At the DD-PBE0 on r²SCAN geometries level, germanium interstitial in methylated silica glass (SiCOH) with two methyls per three silicon atoms (for q = 0, averaged over cells with only the lowest-energy site of each counted) (remark: not checked against measurements; the glass is a bond-switching model) shows a solution energy referenced to the isolated Ge atom of -1.76 eV. According to rev-vdW-DF2 on r²SCAN+rVV10 geometries, one CO2 molecule in Si30C10O55H30 model of organosilicate glass (SiCOH) with a methyl-to-silicon ratio of 1:3 (most favorable site in one cell, center to nearest glass atom 3.04 Å before insertion, shortest contact after insertion 2.82 Å for O–H) (remark: not checked against measurements; the glass is a bond-switching model) has an insertion energy (from the gas phase, negative when bound) of -0.41 eV. According to PBEsol on rescaled r²SCAN geometries, H bound to the V vacancy in V2N (P-31m, No. 162) (H coordination: 5 V + 2 N, incl. E_f of the V vacancy, μ_H from H2(g), μ_V from elemental V) (remark: not checked against measurements) has an E_sol (no ZPE) of 2.55 eV and a solution energy E_sol with r²SCAN ZPE of 2.61 eV. At the r²SCAN on r²SCAN+rVV10 geometries level, one H2O molecule in non-crystalline SiO2 (most favorable site in one cell, center to nearest glass atom 2.69 Å before insertion, shortest contact after insertion 2.06 Å for H–O) (remark: not checked against measurements; a learned potential made the glass) shows an insertion energy (from the gas phase, negative when bound) of -0.30 eV. According to PBEsol on r²SCAN geometries, an extra Ru atom in amorphous sp²-bonded BN (charge state +2, E_F at midgap, averaged over the lowest-energy site of each cell) (remark: not checked against measurements; the glass is a bond-switching model; the glass settled further in some cells) has an E_sol vs. bulk Ru of 3.87 eV and a solution energy referenced to the isolated Ru atom of -3.90 eV. According to r2SCAN meta-GGA, a silicon-for-titanium substitution (Si_Ti) in Ti2N (P42/mnm, No. 136) (remark: not checked against measurements) has a defect formation energy of dissolved Si, chemical potentials fixed by bulk Si and bulk Ti of 3.40 eV. At the PBEsol on r²SCAN geometries level, a single interstitial Rh atom in a-Ta50Si20N30 (starting positions at the largest voids, after relaxation, mean over sites) (remark: not checked against measurements; a learned potential made the glass; the glass settled further at some sites) shows an E_sol vs. bulk Rh of -0.67 eV. At the PBEsol on r²SCAN geometries level, an interstitial zinc atom (Zn_i) in NiSi (Pnma, No. 62) (remark: not checked against measurements; it pushes an atom of Ni off its site) shows an impurity formation energy of Zn with μ_Zn = E_bulk(Zn) of 2.33 eV.